First-principles data

compound & space group & functional & result \\
\hline
K$_2$AgNbS$_4$ & Fddd & r²SCAN+rVV10 & mean Bader basin volume (K) 23.4 Å³; mean Bader basin volume (Ag) 21.6 Å³; mean Bader basin volume (Nb) 14.0 Å³; mean Bader basin volume (S) 34.1 Å³ \\
TlNp$_2$Cl$_7$ & C2/m & r²SCAN+U & mean Bader basin volume (Tl) 37.1 Å³; mean Bader basin volume (Np) 20.8 Å³; mean Bader basin volume (Cl) 33.0 Å³ \\
Sc$_2$MgAu$_4$Ga & R$\bar{3}$m & DFT-r2SCAN & mean Bader basin volume (Sc) 10.5 Å³; mean Bader basin volume (Mg) 5.7 Å³; mean Bader basin volume (Au) 25.5 Å³; mean Bader basin volume (Ga) 15.7 Å³ \\
Mg3RhIn3Ge2 & P-62m & DFT-r2SCAN & mean Bader basin volume (Mg) 7.1 Å³; mean Bader basin volume (Rh) 26.1 Å³; mean Bader basin volume (In) 23.0 Å³; mean Bader basin volume (Ge) 32.9 Å³ \\
Cs$_2$KCd$_2$Br$_7$ & I4/mmm & r²SCAN+rVV10 & mean Bader basin volume (Cs) 39.6 Å³; mean Bader basin volume (K) 24.9 Å³; mean Bader basin volume (Cd) 16.5 Å³; mean Bader basin volume (Br) 39.2 Å³ \\
Ba$_4$P$_2$O & I4/mmm & r²SCAN+rVV10 & mean Bader basin volume (Ba) 28.3 Å³; mean Bader basin volume (P) 45.4 Å³; mean Bader basin volume (O) 15.2 Å³ \\
ScCo$_3$Al$_2$ & P$\bar{3}$m1 & DFT-r2SCAN & mean Bader basin volume (Sc) 9.3 Å³; mean Bader basin volume (Co) 17.6 Å³; mean Bader basin volume (Al) 6.7 Å³ \\
La3Mg2In & P4/mmm & DFT-r2SCAN & mean Bader basin volume (La) 30.4 Å³; mean Bader basin volume (Mg) 29.8 Å³; mean Bader basin volume (In) 37.7 Å³ \\
LiPaS$_3$ & C2/m & r²SCAN+rVV10 & mean Bader basin volume (Li) 4.0 Å³; mean Bader basin volume (Pa) 18.5 Å³; mean Bader basin volume (S) 32.7 Å³ \\
Nb$_2$Cr$_4$Ga$_3$C$_3$ & C2/c & DFT-r2SCAN & mean Bader basin volume (Nb) 13.4 Å³; mean Bader basin volume (Cr) 9.7 Å³; mean Bader basin volume (Ga) 16.7 Å³; mean Bader basin volume (C) 10.1 Å³ \\
FeNi$_5$Pt$_6$ & Cmmm & DFT-r2SCAN & mean Bader basin volume (Fe) 9.3 Å³; mean Bader basin volume (Ni) 10.0 Å³; mean Bader basin volume (Pt) 16.6 Å³ \\
Y$_2$WC$_2$ & P4$_2$/mnm & DFT-r2SCAN & mean Bader basin volume (Y) 15.7 Å³; mean Bader basin volume (W) 19.3 Å³; mean Bader basin volume (C) 15.2 Å³ \\
SrRhRuO6 & P312 & DFT-r2SCAN & mean Bader basin volume (Sr) 17.8 Å³; mean Bader basin volume (Rh) 10.6 Å³; mean Bader basin volume (Ru) 9.7 Å³; mean Bader basin volume (O) 14.2 Å³ \\
BiNi2SnO6 & R3 & r²SCAN+U & mean Bader basin volume (Bi) 15.4 Å³; mean Bader basin volume (Ni) 8.9 Å³; mean Bader basin volume (Sn) 10.6 Å³; mean Bader basin volume (O) 12.2 Å³ \\
Ta3V8Mo & P3m1 & DFT-r2SCAN & mean Bader basin volume (Ta) 17.7 Å³; mean Bader basin volume (V) 13.0 Å³; mean Bader basin volume (Mo) 19.3 Å³ \\
Y6Rh2Ge & Immm & DFT-r2SCAN & mean Bader basin volume (Y) 21.0 Å³; mean Bader basin volume (Rh) 31.4 Å³; mean Bader basin volume (Ge) 39.7 Å³ \\
SrTaF7 & P21/m & DFT-r2SCAN & mean Bader basin volume (Sr) 16.3 Å³; mean Bader basin volume (Ta) 8.6 Å³; mean Bader basin volume (F) 13.3 Å³ \\
NaFe2I2Br6 & P-1 & r²SCAN+U+rVV10 & mean Bader basin volume (Na) 9.6 Å³; mean Bader basin volume (Fe) 12.9 Å³; mean Bader basin volume (I) 47.4 Å³; mean Bader basin volume (Br) 40.3 Å³ \\
RbPbYO$_3$ & P2$_1$/m & r²SCAN+rVV10 & mean Bader basin volume (Rb) 24.2 Å³; mean Bader basin volume (Pb) 24.2 Å³; mean Bader basin volume (Y) 12.7 Å³; mean Bader basin volume (O) 15.9 Å³ \\
Ir2Zn5 & C2/c & DFT-r2SCAN & mean Bader basin volume (Ir) 19.5 Å³; mean Bader basin volume (Zn) 11.8 Å³ \\
Nb$_2$CAs MAX phase & - & DFT-r2SCAN & mean Bader basin volume (Nb) 12.5 Å³; mean Bader basin volume (C) 12.0 Å³; mean Bader basin volume (As) 20.5 Å³ \\
Hf$_2$NiZn & P4/mmm & DFT-r2SCAN & mean Bader basin volume (Hf) 15.4 Å³; mean Bader basin volume (Ni) 17.7 Å³; mean Bader basin volume (Zn) 18.5 Å³ \\
CuAgAu$_4$ & C2/m & DFT-r2SCAN & mean Bader basin volume (Cu) 11.8 Å³; mean Bader basin volume (Ag) 15.2 Å³; mean Bader basin volume (Au) 18.1 Å³ \\
La2SiO5 & P21/c & DFT-r2SCAN & mean Bader basin volume (La) 19.0 Å³; mean Bader basin volume (Si) 2.9 Å³; mean Bader basin volume (O) 15.4 Å³ \\
Au$_5$AlSn$_4$ & P$\bar{1}$ & DFT-r2SCAN & mean Bader basin volume (Au) 25.1 Å³; mean Bader basin volume (Al) 8.3 Å³; mean Bader basin volume (Sn) 20.5 Å³ \\
MnSO$_3$·3H$_2$O & P2$_1$2$_1$2$_1$ & r²SCAN+U+rVV10 & mean Bader basin volume (Mn) 10.2 Å³; mean Bader basin volume (H) 1.6 Å³; mean Bader basin volume (S) 11.1 Å³; mean Bader basin volume (O) 15.8 Å³ \\
CdCoF$_6$ & R$\bar{3}$ & r²SCAN+U & mean Bader basin volume (Cd) 14.2 Å³; mean Bader basin volume (Co) 6.1 Å³; mean Bader basin volume (F) 13.3 Å³ \\
AuTeO4 & Cmmm & r²SCAN+rVV10 & mean Bader basin volume (Au) 17.9 Å³; mean Bader basin volume (Te) 10.5 Å³; mean Bader basin volume (O) 14.0 Å³ \\
Nb$_{13}$W$_3$ & Amm2 & DFT-r2SCAN & mean Bader basin volume (Nb) 17.0 Å³; mean Bader basin volume (W) 20.1 Å³ \\
Nb$_6$WFe & I4/mmm & DFT-r2SCAN & mean Bader basin volume (Nb) 16.7 Å³; mean Bader basin volume (W) 20.4 Å³; mean Bader basin volume (Fe) 15.1 Å³ \\
BiSn$_3$Te$_4$ & R$\bar{3}$m & r²SCAN+rVV10 & mean Bader basin volume (Bi) 28.9 Å³; mean Bader basin volume (Sn) 26.2 Å³; mean Bader basin volume (Te) 36.7 Å³ \\
HgCo2Cl6 & C2/c & r²SCAN+U+rVV10 & mean Bader basin volume (Hg) 21.4 Å³; mean Bader basin volume (Co) 12.8 Å³; mean Bader basin volume (Cl) 29.7 Å³ \\